At the ωB97X-D3(BJ) level, the transition state of the gas-phase protolysis SiI2(CH3)2 + HI → SiI3CH3 + CH4 (singlet path) shows a H-C distance (forming bond) of 1.22 Å and a forming-bond H-C Mayer BO of 0.52.
At the ωB97X-D3(BJ) level, the reactant-side complex (gas-phase protolysis, Al(CH$_{3}$)ClF + HF → AlClF$_{2}$ + CH$_{4}$) (singlet spin state) shows a separation of the hydrogen and carbon atoms between which the reaction forms a bond of 3.62 Å and a bond order (Mayer) of the H–C bond formed on going from reactants to products of 0.00.
At the ωB97X-D3(BJ) level, the transition state of the gas-phase protolysis Si(CH3)2(N(CH3)2)(OCH3) + CH3OH → Si(CH3)(N(CH3)2)(OCH3)2 + CH4 (singlet-state reaction) shows a H-C distance (forming bond) of 1.53 Å and a forming-bond H-C Mayer BO of 0.33.
According to ωB97X-D3(BJ), the product complex (PC) for Rh(CH$_{2}$CHCH$_{2}$)$_{3}$ + PH$_{3}$ → Rh(CH$_{2}$CHCH$_{2}$)$_{2}$(PH$_{2}$) + CH$_{3}$CHCH$_{2}$ (protolysis, gas phase) (singlet spin state) has a separation of the hydrogen and carbon atoms between which the reaction forms a bond of 1.10 Å and a bond order (Mayer) of the H–C bond formed on going from reactants to products of 0.96.
At the ωB97X-D3(BJ) level, the product complex of the gas-phase protolysis Rh(MeCp)(chd) + N2H4 → Rh(NH2NH)(chd) + MeCpH (singlet; MeCpH: 1-methylcyclopentadiene, chd: 1,3-cyclohexadiene) shows a separation of the hydrogen and carbon atoms between which the reaction forms a bond of 1.10 Å and a bond order (Mayer) of the H–C bond formed on going from reactants to products of 0.91.
At the ωB97X-D3(BJ) level, the product complex of the gas-phase protolysis Ru(CH2CHCH2)2(cod) + CH3OH → Ru(CH2CHCH2)(CH3O)(cod) + CH3CHCH2 (singlet; cod: 1,5-cyclooctadiene) shows a separation of the hydrogen and carbon atoms between which the reaction forms a bond of 1.10 Å and a bond order (Mayer) of the H–C bond formed on going from reactants to products of 0.96.
At the ωB97X-D3(BJ) level, a protonolysis intermediate (Mo(CH$_{2}$CHCH$_{2}$)$_{4}$ + HI → Mo(CH$_{2}$CHCH$_{2}$)$_{3}$I + CH$_{3}$CHCH$_{2}$, gas phase) (singlet spin state, no reacting bonds other than Mo–C (old) and H–C (new)) shows a separation of the hydrogen and carbon atoms between which the reaction forms a bond of 1.14 Å and a bond order (Mayer) of the H–C bond formed on going from reactants to products of 0.76.